Calculated properties

Q: What does DFT (r2SCAN) give for Pd4Si3Ge (space group Pm)?
A: The average Pd-site bond length (10 nearest neighbors) is 2.684 Å.